Calculated properties

HF-assisted hydrolysis of the Si–Si bond in the silicon cluster model Si(SiH3)(OH)2-SiH3 in aqueous solution, with 3 extra water molecules treated explicitly, 1 mol L⁻¹ etchant, direct pathway involving no adduct / DLPNO-CCSD(T)/CBS//B3LYP-D4 plus ωB97M-V/SMD solvation (remark: this method missed its lab check) / free energy of the pre-reaction complex with respect to the isolated reactants at 25 °C 22.3 kJ/mol
two-HF aqueous cleavage of the Si-O bond in the SiO_xN_y model cluster Si(NH2)3-OSiH3, extra explicit H2O: 3, etchant: 1 mol/L, preassociated, mechanism: associative / LC-ωPBE-D3(BJ)/SMD//B3LYP-D4 (remark: this method missed its lab check) / free energy of the pre-reaction complex with respect to the isolated reactants at 25 °C -14.3 kJ/mol / activation free energy ΔG‡ from the isolated reactants to TS1 at 25 °C (H transfer with formation of the Si-F bond) 2.2 kJ/mol / ΔG(INT1, adduct) at 25 °C relative to separated reactants -52.7 kJ/mol / ΔG of TS2 vs. separated reactants (H transfer, 25 °C) -48.3 kJ/mol / Gibbs free energy of the second intermediate (adduct) relative to the separated reactants at 25 °C -75.9 kJ/mol / Gibbs free energy of TS3 (Si-F bond formation) relative to the separated reactants at 25 °C -51.0 kJ/mol
Ge–H oxidation in GeH(SiH3)2–H (SiGe model cluster) by HO2⁻(aq), 3 additional explicit water molecules, 1 M etchant, single-step oxidation / PBE0-D3(BJ)/SMD//B3LYP-D4 (remark: this method missed its lab check) / free energy of the pre-reaction complex with respect to the isolated reactants at 25 °C 22.0 kJ/mol / transition-state Gibbs free energy relative to separated reactants, Ge-O and H-O formation, Ge-H and O-O cleavage and H transfer at 25 °C 108.5 kJ/mol / ΔG_PC relative to isolated reactants (T = 25 °C) -332.7 kJ/mol
the aqueous cleavage of the Si-N bond of Si(CH3)2(NH2)-NHSiH3 (a cluster model of SiCN) by water (helped by NH3), 3 further explicit waters, etchant at 1 mol/L, associative path / PBE0-D3(BJ)/SMD//B3LYP-D4 (remark: this method missed its lab check) / free energy of the pre-reaction complex with respect to the isolated reactants at 25 °C 15.0 kJ/mol / activation free energy ΔG‡ from the isolated reactants to TS1 at 25 °C (H transfer with formation of the Si-O bond) 84.6 kJ/mol / Gibbs free energy change for forming the intermediate adduct from the separated reactants at 25 °C 18.3 kJ/mol / ΔG_TS2 (Si-N breaking + 2 H transfers, T = 25 °C, relative to the free reactants) 56.8 kJ/mol / ΔG_PC relative to isolated reactants (T = 25 °C) -13.5 kJ/mol
the aqueous cleavage of the Si-Si bond of Si(SiH3)3-SiH3 (a cluster model of silicon) by water (helped by NH3), 3 further explicit waters, etchant at 1 mol/L, associative path / LC-ωPBE-D3(BJ)/SMD//B3LYP-D4 (remark: this method missed its lab check) / free energy of the pre-reaction complex with respect to the isolated reactants at 25 °C 28.4 kJ/mol / activation free energy ΔG‡ from the isolated reactants to TS1 at 25 °C (H transfer with formation of the Si-O bond) 89.5 kJ/mol / ΔG(INT1, adduct) at 25 °C relative to separated reactants 82.2 kJ/mol / relative Gibbs energy of TS2 (Si-Si cleavage, 25 °C, separated reactants = 0) 121.9 kJ/mol / ΔG(separated reactants → Int2) at 25 °C, with the bond cleaved and a new substituent on the central atom 110.4 kJ/mol / ΔG_PC relative to isolated reactants (T = 25 °C) -8.5 kJ/mol
Ti-N bond breaking by aqueous NH3 etchant on surface-oxidized Ti nitride (surface cluster model Ti(OH)3-NHTi(OH)3), extra explicit waters: 3, etchant: 1 M, path: new group binds to the metal first / r²SCAN-D4/SMD//B3LYP-D4 (remark: this method missed its lab check; includes the metal's uptake of water; the metal may hold too few waters; forms with a further bridge, which can be much lower, were left out) / free energy of the pre-reaction complex with respect to the isolated reactants at 25 °C -40.9 kJ/mol / ΔG‡(TS1) vs. separated reactants (Ti–N formation, 25 °C) -10.9 kJ/mol / ΔG(INT) relative to isolated reactants (bond unbroken, new metal-bound group other than H₂O, T = 25 °C) -31.4 kJ/mol / ΔG_PC relative to isolated reactants (T = 25 °C) -86.1 kJ/mol
aqueous cleavage of the Ge-Ge bond of Ge(OH)3-GeH3 (a cluster model of germanium) by HF with H3O⁺, extra explicit H2O: 3, etchant: 1 mol/L, preassociated, mechanism: associative / ωB97M-V/C-PCM//B3LYP-D4 (remark: this method missed its lab check) / free energy of the pre-reaction complex with respect to the isolated reactants at 25 °C 17.8 kJ/mol / relative Gibbs free energy of TS1 (Ge-F bond forming and 2 H transfers, 25 °C, separated reactants set to zero) 32.2 kJ/mol / ΔG(INT1, adduct) at 25 °C relative to separated reactants 5.2 kJ/mol / G(TS2) − G(separated reactants) for Ge–Ge breaking with 2 H transfers at 25 °C 193.9 kJ/mol / ΔG(separated reactants → Int2) at 25 °C, with the bond cleaved and a new substituent on the central atom 206.3 kJ/mol / ΔG_PC relative to isolated reactants (T = 25 °C) 15.1 kJ/mol
water-induced In–N bond scission in aqueous InCl2(H2O)-NHIn(OH)2(H2O) (a molecular model of InN), model with 3 extra explicit waters, bond hydrolysis in pure water / ωB97M-V/SMD//B3LYP-D4 (remark: this method missed its lab check; includes the metal's uptake of water; the metal may hold too few waters; forms with a further bridge, which can be much lower, were left out) / free energy of the pre-reaction complex with respect to the isolated reactants at 25 °C -30.2 kJ/mol / Gibbs energy of the transition state relative to the separated reactants (In-N breaks and 2 H transfers, 25 °C) 29.7 kJ/mol / ΔG_PC relative to isolated reactants (T = 25 °C) -50.3 kJ/mol
the aqueous cleavage of the Si-O bond of Si(OSiH3)3-OH (a cluster model of SiO2) by water (helped by NH4⁺), 3 further explicit waters, etchant at 1 mol/L, associative path / r²SCAN-D4/SMD//B3LYP-D4 (remark: this method missed its lab check) / free energy of the pre-reaction complex with respect to the isolated reactants at 25 °C 22.5 kJ/mol / relative Gibbs free energy of TS1 (Si-O bond forming and 2 H transfers, 25 °C, separated reactants set to zero) 75.5 kJ/mol / Gibbs free energy change for forming the intermediate adduct from the separated reactants at 25 °C 77.3 kJ/mol / ΔG_PC relative to isolated reactants (T = 25 °C) 21.3 kJ/mol
cleavage of the Ti–O bond by HF in water for the Ti(OH)3-OTi(OH)3 cluster model of TiO2, no added explicit water, 1 mol L⁻¹ etchant, pathway initiated by coordination of the incoming group at the metal / LC-ωPBE-D3(BJ)/SMD//B3LYP-D4 (remark: this method missed its lab check; includes the metal's uptake of water; the metal may hold too few waters; forms with a further bridge, which can be much lower, were left out) / free energy of the pre-reaction complex with respect to the isolated reactants at 25 °C -8.9 kJ/mol / activation free energy ΔG‡ from the isolated reactants to TS1 at 25 °C (H transfer with formation of the Ti-F bond) 0.1 kJ/mol / free-energy difference at 25 °C (first intermediate, with the bond intact and a non-water entering group attached to the metal, minus separated reactants) -44.9 kJ/mol / Gibbs free energy of TS2 (2 H transfers) relative to the separated reactants at 25 °C 17.6 kJ/mol / second-intermediate free energy referenced to the free reactants (bond not yet broken, entering group other than water bonded to the metal, 25 °C) -11.4 kJ/mol / free energy at 25 °C of the third activated complex (cleavage of the Ti-O bond) with the separated reactants taken as zero -3.9 kJ/mol
Si-Ge bond oxidation of the SiGe model cluster Si(GeH3)3-GeH3 by aqueous peroxyacetic acid/HF, 1 mol dm⁻³ preassociated etchant, 3 further water molecules treated explicitly, oxidation in one elementary step / LC-ωPBE-D3(BJ)/SMD//B3LYP-D4 (remark: this method missed its lab check) / free energy of the pre-reaction complex with respect to the isolated reactants at 25 °C 17.3 kJ/mol / Gibbs free energy of activation from the separated reactants, Si–O and Ge–O forming, Si–Ge and O–O breaking, 3 H transferred, T = 25 °C 143.0 kJ/mol / ΔG_PC relative to isolated reactants (T = 25 °C) -385.8 kJ/mol
H2O2/HF-mediated oxidation of the Ge-Ge bond of GeH(GeH3)2-GeH3 (cluster model for Ge) in water, 1 mol dm⁻³ preassociated etchant, 3 further water molecules treated explicitly, oxidation in one elementary step / PBE0-D3(BJ)/SMD//B3LYP-D4 (remark: this method missed its lab check) / free energy of the pre-reaction complex with respect to the isolated reactants at 25 °C 19.5 kJ/mol / Gibbs energy of the transition state relative to the separated reactants (2 Ge-O bonds form, Ge-Ge breaks, O-O breaks and H transfer, 25 °C) 137.0 kJ/mol / ΔG_PC relative to isolated reactants (T = 25 °C) -315.5 kJ/mol
Zr–O bond cleavage in Zr(OH)3-OZr(OH)3 (a cluster model of ZrO2) by HF2⁻ in aqueous solution, extra explicit waters: 6, etchant: 1 M, path: new group binds to the metal first / PBE0-D3(BJ)/SMD//B3LYP-D4 (remark: this method missed its lab check; includes the metal's uptake of water; the metal may hold too few waters; forms with a further bridge, which can be much lower, were left out) / free energy of the pre-reaction complex with respect to the isolated reactants at 25 °C -75.6 kJ/mol / ΔG‡(TS1) vs. separated reactants (Zr–F formation, 25 °C) -38.5 kJ/mol / free-energy difference at 25 °C (first intermediate, with the bond intact and a non-water entering group attached to the metal, minus separated reactants) -102.5 kJ/mol / ΔG of TS2 vs. separated reactants (Zr–F formation, 25 °C) -67.5 kJ/mol / second-intermediate free energy referenced to the free reactants (bond not yet broken, entering group other than water bonded to the metal, 25 °C) -124.9 kJ/mol / Gibbs energy of the third transition state relative to the separated reactants (Zr-O forms and Zr-O breaks, 25 °C) -68.6 kJ/mol
aqueous cleavage of the Si-O bond of Si(CH3)2-O in the ring Si(CH3)2O(SiH2O) (a cluster model of a low-k organosilicate) by water (helped by H3PO4), associative attack at 1 molar etchant, with 3 more water molecules included explicitly / r²SCAN-D4/SMD//B3LYP-D4 (remark: this method missed its lab check) / free energy of the pre-reaction complex with respect to the isolated reactants at 25 °C 21.9 kJ/mol / Gibbs free energy change for forming the intermediate adduct from the separated reactants at 25 °C 33.7 kJ/mol / ΔG_TS2 (Si-O breaking + 2 H transfers, T = 25 °C, relative to the free reactants) 40.7 kJ/mol
aqueous cleavage of the Si-As bond of SiF3-AsH2 (a cluster model of arsenic-doped silicon) by water, 3 additional explicit water molecules, pure water, associative mechanism / LC-ωPBE-D3(BJ)/SMD//B3LYP-D4 (remark: this method missed its lab check) / free energy of the pre-reaction complex with respect to the isolated reactants at 25 °C 30.3 kJ/mol / ΔG(INT1, adduct) at 25 °C relative to separated reactants 12.4 kJ/mol / Gibbs free energy of the second intermediate (adduct) relative to the separated reactants at 25 °C 12.8 kJ/mol / TS3 free energy relative to infinitely separated reactants (Si–As scission with 2 H transfers, T = 25 °C) 41.4 kJ/mol / ΔG_PC relative to isolated reactants (T = 25 °C) -56.9 kJ/mol
H2O2 cleavage of the Ga-N bond in GaCl2(H2O)-NHGa(OH)2(H2O), a cluster model of GaN, in aqueous solution, with the O-O bond of H2O2 left intact, extra explicit waters: 3, etchant: 1 M, path: new group binds to the metal first / ωB97M-V/SMD//B3LYP-D4 (remark: this method missed its lab check; includes the metal's uptake of water; the metal may hold too few waters; forms with a further bridge, which can be much lower, were left out) / free energy of the pre-reaction complex with respect to the isolated reactants at 25 °C 4.6 kJ/mol / activation free energy ΔG‡ from the isolated reactants to TS1 at 25 °C (H transfer with formation of the Ga-O bond) 28.5 kJ/mol / ΔG(INT) relative to isolated reactants (bond unbroken, new metal-bound group other than H₂O, T = 25 °C) 3.0 kJ/mol / Gibbs free energy of TS2 (Ga–N bond cleavage) relative to the separated reactants at 25 °C 69.9 kJ/mol / ΔG_PC relative to isolated reactants (T = 25 °C) -3.6 kJ/mol
the aqueous cleavage of the Si-N bond of SiF3-NHSi(OH)3 (a cluster model of silicon nitride) by water (helped by H3PO4), 3 further explicit waters, etchant at 1 mol/L, associative path / ωB97M-V/SMD//B3LYP-D4 (remark: this method missed its lab check) / free energy of the pre-reaction complex with respect to the isolated reactants at 25 °C 16.8 kJ/mol / ΔG‡(TS1) vs. separated reactants (Si–O formation, 25 °C) 26.3 kJ/mol / ΔG(INT1, adduct) at 25 °C relative to separated reactants 8.2 kJ/mol / ΔG of TS2 vs. separated reactants (H transfer, 25 °C) 25.9 kJ/mol / Gibbs free energy of the second intermediate (adduct) relative to the separated reactants at 25 °C -11.4 kJ/mol / Gibbs free energy of TS3 (Si-O bond formation) relative to the separated reactants at 25 °C 3.0 kJ/mol
the aqueous cleavage of the Ti-O bond of Ti(OH)2F-OTi(OH)3 (a cluster model of TiO2) by HF with H3O⁺, 3 further explicit waters, etchant at 1 mol/L, its parts already together, a path on which the metal first binds the new group / ωB97M-V/C-PCM//B3LYP-D4 (remark: this method missed its lab check; includes the metal's uptake of water; the metal may hold too few waters; forms with a further bridge, which can be much lower, were left out) / free energy of the pre-reaction complex with respect to the isolated reactants at 25 °C -63.6 kJ/mol / activation free energy ΔG‡ from the isolated reactants to TS1 at 25 °C (H transfer with formation of the Ti-F bond) -45.4 kJ/mol / ΔG(INT) relative to isolated reactants (bond unbroken, new metal-bound group other than H₂O, T = 25 °C) -116.2 kJ/mol / Gibbs free energy of TS2 (Ti–O bond cleavage) relative to the separated reactants at 25 °C -41.3 kJ/mol / ΔG_PC relative to isolated reactants (T = 25 °C) -73.0 kJ/mol
H2O2/F⁻ oxidation of the Si-Si bond in the silicon cluster model SiH2F-SiH3, in water, microsolvated by 3 additional waters, 1 M etchant with its components preassociated, oxidation via a stepwise route / LC-ωPBE-D3(BJ)/SMD//B3LYP-D4 (remark: this method missed its lab check) / free energy of the pre-reaction complex with respect to the isolated reactants at 25 °C 13.2 kJ/mol / Gibbs free energy change for forming the intermediate adduct from the separated reactants at 25 °C 15.2 kJ/mol / Gibbs energy at 25 °C of the 2nd TS (forming bond Si–O, breaking bonds Si–Si and O–O, 2 hydrogen transfers) minus that of the separated reactants 72.9 kJ/mol / ΔG_PC relative to isolated reactants (T = 25 °C) -533.3 kJ/mol
aqueous reaction between the NH2O⁻ anion and SiF3-CH2SiH3 (a cluster analogue of SiC or SiCO) that breaks the Si–C linkage, associative attack at 1 molar etchant, with 3 more water molecules included explicitly / DLPNO-CCSD(T)/CBS//B3LYP-D4 plus ωB97M-V/SMD solvation (remark: this method missed its lab check) / free energy of the pre-reaction complex with respect to the isolated reactants at 25 °C 29.8 kJ/mol / ΔG(INT1, adduct) at 25 °C relative to separated reactants -46.6 kJ/mol / ΔG of TS2 vs. separated reactants (Si–O formation, 25 °C) -3.1 kJ/mol / Gibbs free energy of the second intermediate (adduct) relative to the separated reactants at 25 °C -10.2 kJ/mol / ΔG(TS3, 3 H transfers) vs. separated reactants at 25 °C 40.1 kJ/mol / Int3 adduct free energy vs. free reactants (25 °C) -10.5 kJ/mol
the aqueous cleavage of the Si-C bond of Si(OH)3-CF3 (a cluster model of a low-k film, as made or after a plasma) by water, 3 further explicit waters, in pure water, associative path / PBE0-D3(BJ)/SMD//B3LYP-D4 (remark: this method missed its lab check) / free energy of the pre-reaction complex with respect to the isolated reactants at 25 °C 1.2 kJ/mol / ΔG‡(TS1) vs. separated reactants (Si–O formation, 25 °C) 29.8 kJ/mol / Gibbs free energy change for forming the intermediate adduct from the separated reactants at 25 °C 25.1 kJ/mol / Gibbs energy at 25 °C of the second activated complex (Si–C bond scission and 2 hydrogen transfers) taking the separated reactants as zero 97.9 kJ/mol / ΔG_PC relative to isolated reactants (T = 25 °C) -102.1 kJ/mol
the aqueous cleavage of the Al-O bond of AlF2(H2O)-OAl(OH)2(H2O) (a cluster model of Al2O3) by HF2⁻, 3 further explicit waters, etchant at 1 mol/L, a path on which the metal first binds the new group / ωB97M-V/SMD//B3LYP-D4 (remark: this method missed its lab check; includes the metal's uptake of water; the metal may hold too few waters; forms with a further bridge, which can be much lower, were left out) / free energy of the pre-reaction complex with respect to the isolated reactants at 25 °C -37.8 kJ/mol / relative Gibbs free energy of TS1 (Al-F bond forming and 2 H transfers, 25 °C, separated reactants set to zero) -7.7 kJ/mol / second-intermediate free energy referenced to the free reactants (bond not yet broken, entering group other than water bonded to the metal, 25 °C) -78.2 kJ/mol
H3O⁺-assisted hydrolysis of GaF2(H2O)–OGa(OH)2(H2O) (a cluster mimicking Ga2O3) at the Ga–O bond in water, extra explicit H2O: 3, etchant: 1 mol/L, reaction type: hydrolysis / PBE0-D3(BJ)/SMD//B3LYP-D4 (remark: this method missed its lab check; includes the metal's uptake of water; the metal may hold too few waters; forms with a further bridge, which can be much lower, were left out) / free energy of the pre-reaction complex with respect to the isolated reactants at 25 °C -25.2 kJ/mol / ΔG_PC relative to isolated reactants (T = 25 °C) -13.3 kJ/mol
reaction of the In2O3 model cluster In(OH)2(H2O)-OIn(OH)2(H2O) with two molecules of HF in water that breaks the In–O bond, extra explicit H2O: 3, etchant: 1 mol/L, preassociated, pathway: metal binds incoming ligand first / r²SCAN-D4/SMD//B3LYP-D4 (remark: this method missed its lab check; includes the metal's uptake of water; the metal may hold too few waters; forms with a further bridge, which can be much lower, were left out) / free energy of the pre-reaction complex with respect to the isolated reactants at 25 °C -108.9 kJ/mol / ΔG‡(TS1) vs. separated reactants (In–F formation, 25 °C) -90.0 kJ/mol / free-energy difference at 25 °C (first intermediate, with the bond intact and a non-water entering group attached to the metal, minus separated reactants) -124.1 kJ/mol / ΔG of TS2 vs. separated reactants (In–F formation, 25 °C) -90.8 kJ/mol / second-intermediate free energy referenced to the free reactants (bond not yet broken, entering group other than water bonded to the metal, 25 °C) -132.9 kJ/mol / free energy at 25 °C of the third activated complex (cleavage of the In-O bond) with the separated reactants taken as zero -93.4 kJ/mol
the aqueous cleavage of the Zr-O bond of Zr(OH)3-OZr(OH)3 (a cluster model of ZrO2) by OH⁻, 4 further explicit waters, etchant at 1 mol/L, hydrolysis / LC-ωPBE-D3(BJ)/SMD//B3LYP-D4 (remark: this method missed its lab check; includes the metal's uptake of water; the metal may hold too few waters; forms with a further bridge, which can be much lower, were left out) / free energy of the pre-reaction complex with respect to the isolated reactants at 25 °C -117.1 kJ/mol / ΔG_TS relative to the free reactants for Zr–O bond scission at 25 °C -72.0 kJ/mol / ΔG_PC relative to isolated reactants (T = 25 °C) -101.7 kJ/mol
Si(NH2)3-NH2 + H3PO4 reaction in water (Si–N bond breaking, silicon nitride cluster model), no further explicit waters, etchant at 1 mol/L, associative path / PBE0-D3(BJ)/SMD//B3LYP-D4 (remark: this method missed its lab check) / free energy of the pre-reaction complex with respect to the isolated reactants at 25 °C -47.4 kJ/mol / activation free energy ΔG‡ from the isolated reactants to TS1 at 25 °C (H transfer with formation of the Si-O bond) -19.2 kJ/mol / Gibbs free energy change for forming the intermediate adduct from the separated reactants at 25 °C -102.2 kJ/mol / Gibbs free energy of TS2 (Si–N bond cleavage) relative to the separated reactants at 25 °C -64.2 kJ/mol / ΔG_PC relative to isolated reactants (T = 25 °C) -118.2 kJ/mol
aqueous cleavage of the Si-O bond of Si(OH)2-O in the ring Si(OH)2O(SiH2O)2 (a cluster model of strained SiO2) by F⁻ with NH4⁺, extra explicit H2O: 3, etchant: 1 mol/L, preassociated, mechanism: associative / LC-ωPBE-D3(BJ)/SMD//B3LYP-D4 (remark: this method missed its lab check) / free energy of the pre-reaction complex with respect to the isolated reactants at 25 °C 16.8 kJ/mol / ΔG‡(TS1) vs. separated reactants (Si–F formation, 25 °C) 38.8 kJ/mol / Gibbs free energy change for forming the intermediate adduct from the separated reactants at 25 °C 23.7 kJ/mol / Gibbs free energy of TS2 (Si–O bond cleavage) relative to the separated reactants at 25 °C 54.0 kJ/mol / ΔG_PC relative to isolated reactants (T = 25 °C) 19.4 kJ/mol
combined attack of HF and H3O⁺ on a Si(OH)3-GeH3 cluster representing SiGe with Si–Ge bond rupture in aqueous medium, extra explicit H2O: 3, etchant: 1 mol/L, preassociated, mechanism: associative / r²SCAN-D4/SMD//B3LYP-D4 (remark: this method missed its lab check) / free energy of the pre-reaction complex with respect to the isolated reactants at 25 °C 19.5 kJ/mol / relative Gibbs free energy of TS1 (Si-F bond forming and 2 H transfers, 25 °C, separated reactants set to zero) 61.1 kJ/mol / ΔG(INT1, adduct) at 25 °C relative to separated reactants 42.2 kJ/mol / Gibbs free energy of TS2 (Si–Ge bond cleavage) relative to the separated reactants at 25 °C 74.3 kJ/mol / ΔG(separated reactants → Int2) at 25 °C, with the bond cleaved and a new substituent on the central atom 56.6 kJ/mol / ΔG_PC relative to isolated reactants (T = 25 °C) -91.7 kJ/mol
the aqueous oxidation of the Si-H bond of SiH2(CH3)-H (a cluster model of hydrogen-rich SiC or SiCO) by H2O2, 3 further explicit waters, etchant at 1 mol/L, one-step oxidation / DLPNO-CCSD(T)/CBS//B3LYP-D4 plus ωB97M-V/SMD solvation (remark: this method missed its lab check) / free energy of the pre-reaction complex with respect to the isolated reactants at 25 °C 28.6 kJ/mol / transition-state free energy relative to infinitely separated reactants at 25 °C (Si–O and H–O bonds form as Si–H and O–O bonds break) 147.5 kJ/mol / ΔG_PC relative to isolated reactants (T = 25 °C) -412.7 kJ/mol
OH⁻-induced Si–C bond scission in Si(CH3)(OH)2–CH3 (low-k OSG cluster model) in aqueous solution, associative attack at 1 molar etchant, with 3 more water molecules included explicitly / r²SCAN-D4/SMD//B3LYP-D4 (remark: this method missed its lab check) / free energy of the pre-reaction complex with respect to the isolated reactants at 25 °C -5.1 kJ/mol / ΔG‡(TS1) vs. separated reactants (Si–O formation, 25 °C) 62.9 kJ/mol / Gibbs free energy change for forming the intermediate adduct from the separated reactants at 25 °C 56.1 kJ/mol / free energy of the second transition state (Si–C bond breaking and hydrogen transfer) relative to the isolated reactants at 25 °C 131.8 kJ/mol / ΔG_PC relative to isolated reactants (T = 25 °C) -100.9 kJ/mol